{"compound": "low-density amorphous InGaZnO4 (4.75 g/cm³)", "system": "O atom (neighbours Ga at 1.84 Å (which has 4 O), In at 2.08 Å (5 O), In at 2.13 Å (5 O)), melt-quench model no. 4, without defects", "method": "LAK ΔSCF on r2SCAN geometries", "remark": "not checked against measurements; a learned potential made the glass", "ΔE_B(O 1s) with respect to the pristine-film O average [eV]": -0.16}